{"formula": "CaBiSbO6", "sg": "P312", "xc": "r2SCAN meta-GGA", "density-of-states mass of the electrons [mₑ]": 0.46, "electron mass in the lightest direction [mₑ]": 0.43, "electron mass in the heaviest direction [mₑ]": 0.60, "electrons' distance to the next band at their edge [eV]": 3.43, "density-of-states mass of the holes [mₑ]": 8.04, "hole mass in the lightest direction [mₑ]": 2.57}